MS2 predicts that PbMn7 [Fm-3m] has a computed band gap of 0.00 eV.
HSE06 predicts that SnLi2GeSe4 [Cm] (lattice fixed to that of Li2SnGeS4) has an electron effective mass of 0.26 m_e.